Within MS2, pyrite-type platinum diantimonide is found to have a bulk modulus B of 123 GPa.